compound	symmetry	case	theory	remark	surface energy [J/m2]	measured
MnFe2Ni3	Pmmm, no. 47	(110) surface, slab thickness = 4.0 Å	MEAM (force field)	-	1.82	-
ordered Sc0.5In0.25Al0.25N	R-3m, no. 166	(11-20) surface, slab thickness = 6.3 Å	PET-OMat-S (machine-learned potential)	-	1.89	-
Li2AgAl	F-43m, no. 216	(110) surface, slab thickness = 11.0 Å	rSCAN	doubtful: it includes the strain energy of another functional's geometry	0.90	-
K	Im-3m	(111) surface, 9.0 Å film	DFT-PBEsol	-	0.15	K (bcc, Im-3m): mean surface energy 0.149 J/m²
IrPtGeSi	P21/m, no. 11	(010) surface, slab thickness = 7.2 Å	DFT (LDA)	doubtful: it includes the strain energy of another functional's geometry	2.18	-
hexagonal Na3Sb	-	(0001) surface, slab thickness = 18.9 Å	MACE-MPA-0 (machine-learned potential)	-	0.25	-
RuNiGeSi	P21, no. 4	(001) surface, slab thickness = 13.9 Å	DFT-PBEsol	-	2.25	-
Li2ZrF6	P-31m, no. 162	(10-10) surface, slab thickness = 4.3 Å	DFT-PBEsol	-	0.29	-
zinc-blende GaP	-	(110) surface, slab thickness = 11.5 Å	DFT-PBEsol	-	0.89	surface energy 1.9 J/m² (zinc-blende, (110) face)
Au2InGa2	P63/mmc	(0001) surface, 19.3 Å film	DFT (LDA)	doubtful: it includes the strain energy of another functional's geometry	1.05	-
rock-salt KI	-	(001) surface, slab thickness = 18.0 Å	DFT-PBEsol	doubtful: it includes the strain energy of another functional's geometry	0.10	surface energy 0.139 J/m² ((001) face, extrapolated to 0 K, cleavage or contact angle)
GaBN2	P3m1, no. 156	(11-20) surface, slab thickness = 8.6 Å	r²SCAN+rVV10	doubtful: it includes the strain energy of another functional's geometry	0.85	-
PbSnSTe	R3m, no. 160	(11-20) surface, slab thickness = 8.6 Å	DFT-PBEsol	-	0.30	-
Li5Mg	P-6m2	(11-20) surface, 4.6 Å film	MEAM (force field)	-	0.46	-
ordered Cd0.5Zn0.5Se	Cm, no. 8	(010) surface, slab thickness = 8.3 Å	SevenNet-0 (machine-learned potential)	-	0.24	-
ScH2Cl	P6/mmm, no. 191	(11-20) surface, slab thickness = 7.1 Å	DFT (LDA)	-	0.75	-
ordered Hf0.5Ti0.5Si	P21/m, no. 11	(110) surface, slab thickness = 6.0 Å	DFT-PBE	-	2.04	-
Cu2As	P4/nmm	(001) surface, 11.9 Å film	LDA (VWN)	doubtful: it includes the strain energy of another functional's geometry	1.00	-
ε-Fe	-	(0001) surface, slab thickness = 3.8 Å	DFT-r2SCAN	doubtful: it includes the strain energy of another functional's geometry	3.01	Fe (Im-3m): mean surface energy 2.1 J/m² (generally measured just below the melting point)
ordered CdS0.8Se0.2	R3m, no. 160	(11-20) surface, slab thickness = 8.3 Å	DFT-r2SCAN	doubtful: it includes the strain energy of another functional's geometry	0.42	-
CoAl2	P-3m1, no. 164	(11-20) surface, slab thickness = 5.5 Å	PET-OMat-S (machine-learned potential)	-	1.53	-
PdAu	P2/m, no. 10	(001) surface, slab thickness = 11.5 Å	SevenNet-0 (machine-learned potential)	-	1.02	-
Mg2Zn	I4/mmm, no. 139	(101) surface, slab thickness = 15.5 Å	PET-OMAD-S (machine-learned potential)	-	0.89	-
ordered Zr0.2Ti0.8N	Immm, no. 71	(001) surface, slab thickness = 7.6 Å	PET-MAD-S 1.6 (machine-learned potential)	-	3.03	-
MgBi2O6	P42/mnm	(100) surface, 7.3 Å film	MACE-MPA-0+D3(BJ) (machine-learned potential)	-	1.01	-
HfZrNbN3	I4mm	(110) surface, 4.5 Å film	DFT-PBEsol	-	1.56	-
SnP	I4mm, no. 107	(100) surface, slab thickness = 7.6 Å	PET-OMAD-S (machine-learned potential)	-	0.75	-
α-CsCl	-	(110) surface, slab thickness = 11.5 Å	PET-OMat-S (machine-learned potential)	-	0.14	-
PbGe2C	P-6m2	(11-20) surface, 3.9 Å film	PET-MAD-S 1.6 (machine-learned potential)	-	0.95	-
In2AlSb2As	Imm2, no. 44	(010) surface, slab thickness = 19.9 Å	DFT-PBE	doubtful: it includes the strain energy of another functional's geometry	0.40	-
Ga2AsN	Cm, no. 8	(010) surface, slab thickness = 10.7 Å	DFT-PBE	doubtful: it includes the strain energy of another functional's geometry	0.56	-
GaVC2	P63mc, no. 186	(11-20) surface, slab thickness = 6.6 Å	revPBE	doubtful: it includes the strain energy of another functional's geometry	1.63	-